First-principles data

1. clean (-111)-oriented monoclinic HfO2 surface, F atom (bonded to Xe, and to Hf of the surface) of intact adsorbed XeF2, adsorption density 0.76 nm⁻²: PBEsol ΔSCF on r2SCAN+rVV10 geometries (remark: not checked against measurements; at best metastable, as a reacted form is lower; less sure, as electrons probably drifted into a level that the hole pulls down) core-level F 1s binding-energy shift (relative to F bonded to Xe in gaseous XeF2) -0.55 eV